DFT results

When tetragonal NbMn2Co4Bi4 (P4/mmm, tetragonal) is calculated with DFT (r2SCAN), the K0 is 62 GPa.

We ran DFT (r2SCAN) on monoclinic ZnScGaO4 (P2/m, monoclinic) (nonmagnetic calculation) and found that its volume is 11 Å^3/atom.

When tetragonal TaGaSb (P4/nmm, tetragonal) is calculated with DFT (PBEsol), the ρ is 11.01 g/cm3, the ΔE vs. competing phases is 40 meV per atom and the N(EF) is 0.41 per eV per atom.

When CsAuIn4 (P4/nmm) is calculated with r2SCAN+rVV10, the volume is 30 Å^3/atom.

We ran DFT (r2SCAN) on LuBi3O6 (R-3) and found that its magnetization M is 0.0 Bohr magnetons per atom.

When Ti2Ga5Ge (P4/nmm) is calculated with DFT (r2SCAN), the volume is 16 Å^3/atom.

When tetragonal Pt5SiSb (P4/mmm, tetragonal) is calculated with DFT (r2SCAN), the magnetization M is 0.0 Bohr magnetons per atom.

We ran DFT (r2SCAN) on triclinic Cs3Ta2As4O12Cl (P-1, triclinic) and found that its magnetization M is 0.0 Bohr magnetons per atom.

When hexagonal BaMg20B32 (P-6m2, hexagonal) (nonmagnetic calculation) is calculated with DFT (r2SCAN), the E_form is -0.1 eV/atom.

When anti-CdI2-type Ti2O is calculated with DFT (LDA), the magnetization M is 0.0 Bohr magnetons per atom.

We ran hybrid DFT (HSE06) on hexagonal BaPtO3 (P6_3cm, hexagonal) and found that its theoretical minimum direct band gap is 3.76 eV.

We ran MS2 on tetragonal Nb5Ge3 and found that its E_form is -0.6 eV/atom.

We ran DFT (r2SCAN) on tetragonal Ni4Zn2GaGe (P4/mmm, tetragonal) and found that its magnetization M is 0.0 Bohr magnetons per atom.

We ran rev-vdW-DF2 on monoclinic GeAs (C2/m) and found that its sliding barrier ΔE_slide is 4.38 meV/Å^2.

When tetragonal Na2MgAl2SiO4(PO4)2 (I4_1/acd, tetragonal) is calculated with hybrid DFT (HSE06), the theoretical energy band gap is 7.3 eV.

When tetragonal Na2Mg5HfTa4Ru4 (P4mm, tetragonal) is calculated with DFT (PBEsol), the magnetization M is 0.0 Bohr magnetons per atom.